Computed values

[r²SCAN+U] Li₂MnNiO₈P₂ in P2₁/m: formation energy = -2.39 eV per atom
[HSE06] Sr2Ti3O8 in Cmm2: mean atomic volume = 11.8 Å3/atom
[the bands' velocities (r²SCAN, with PBEsol's spin-orbit correction)] Zr2PtSi2 in Immm: unscreened plasma frequency (r2SCAN, spin-orbit corrected where applicable) = 4.10 eV
[r²SCAN] CrLiO₄Rb in P31c: formation energy = -2.16 eV per atom
[r²SCAN] AsCd₂P₃Si₂ in C2: mean atomic volume = 21.8 Å3/atom
[Eliashberg theory (on r²SCAN's linear response, with PBEsol's spin-orbit correction)] Ir₂NiSc₄ in R3̄m: Sommerfeld constant from r2SCAN with any spin-orbit coupling correction included = 11.36 mJ/(mol K²), anisotropic Migdal–Eliashberg critical temperature Tc (r²SCAN, SOC-corrected where applicable) = 0.0 K, electron-phonon coupling strength = 0.26, isotropic Eliashberg Tc (r2SCAN, SOC-corrected where applicable) = 0.0 K, λ × mean-squared phonon energy from r2SCAN (SOC correction included, if any) = 113 meV², logarithmically averaged phonon energy ħω_log = 16.3 meV
[r²SCAN, harmonic] NTa₂Zr in I4/mmm: softest optical mode frequency at the Γ point (r2SCAN, negative for an unstable mode) = 138 1/cm, r2SCAN maximum zone-center phonon frequency without the nonanalytic correction = 577 1/cm, r2SCAN minimum phonon frequency ω_min over cell-doubling modes (< 0 if imaginary) = 75 1/cm, phonon ω_min (r2SCAN, negative if imaginary, else 0) = 0 1/cm, maximum phonon frequency (r2SCAN) = 646 1/cm, centre of gravity of the r²SCAN vibrational density of states = 245 1/cm
[r²SCAN] Ru₄SiTi₃ in R3̄m: shear modulus G = 132 GPa, E-modulus = 337 GPa
[r²SCANh] α-Ga4GeO8 in C2/m: calculated minimum direct band gap = 4.12 eV, calculated electronic band gap Eg with SOC included = 4.10 eV, volumetric mass density = 5.70 g/cm³, energy above the lowest-energy combination of other phases = 2 meV atom⁻¹
[r²SCAN, over all directions] YMoN3 in C2/c: average electron effective mass = 1.64 mₑ
[r²SCAN] NSiTi₂(101̄2) in P6₃/mmc: WF = 3.58 eV
[Meep, on r²SCAN] Ba2GdWO6 in Fm-3m: photomask dense-line image contrast = 100 %, reticle-induced offset in best focus between two pitches = 14.8 nm
[r²SCAN] Ca₂Hf₃O₈ in C2/m: phonon thermal conductivity κph in the direction where it is highest, from the Boltzmann equation with r2SCAN at 300 K = 9.02 W m⁻¹ K⁻¹
[r²SCAN] Mn₃Ta₅(111) in P4̄m2: surface energy per unit area = 2.49 J/m2
[r²SCANh] O₈Sr₃Ta₂ in R3̄m (remark: without LO-TO splitting): highest optical phonon frequency at Γ = 915 1/cm
[perturbation theory (r²SCAN)] SrBi2Te4 in R-3m: electronic dielectric constant supplied to AMSET = 12.6